According to vdW-DF2, a neutral Fe-on-Zn antisite in MnFe2ZnN [P4/mmm] (supercell size: 30 atoms) has a density of states within about 0.4 eV of the Fermi level of 1.122 states/eV per atom, a spin polarisation near the Fermi level of -20.68 %, a net spin moment of the cell of 34.23 μB and a largest spin moment on one atom of 2.924 μB. According to r²SCAN, a Fe-on-Cu substitution in PdCu4In [F-43m] (substituted fraction x = 1/16) has a substitution energy of 0.83 eV.